Calculated properties

- Hg4PoTe3 in I-42m: r2SCAN+rVV10 magnetic moment 0.00 Bohr magnetons per atom
- rhombohedral FeF3 in R-3c: r2SCAN+U+rVV10 magnetic moment 0.00 Bohr magnetons per atom
- GaCoGeO5 in P2_1/c: r2SCAN+U magnetic moment 0.00 Bohr magnetons per atom
- V2MgSe4 in P2_1/m: r2SCAN+rVV10 magnetic moment 0.57 Bohr magnetons per atom
- Ga3NiO3 in P-3m1: DFT-r2SCAN magnetic moment 0.00 Bohr magnetons per atom
- Al6TaV3O16 in P1: DFT-HSE06 (remark: the magnetic order is undecided) magnetic moment 0.08 Bohr magnetons per atom
- CoCuB2O5 in P-1: r2SCAN+U magnetic moment 0.00 Bohr magnetons per atom
- Bi in I4/mcm: DFT-PBEsol magnetic moment 0.00 Bohr magnetons per atom
- NiCo2Fe in Fm-3m: DFT-r2SCAN magnetic moment 1.78 Bohr magnetons per atom
- CoInF7 in P1: r2SCAN+U+rVV10 magnetic moment 0.00 Bohr magnetons per atom
- RuCrSbO7 in Cmcm: r2SCAN+U+rVV10 magnetic moment 0.00 Bohr magnetons per atom
- RuCuO3 in P1: DFT-r2SCAN magnetic moment 0.00 Bohr magnetons per atom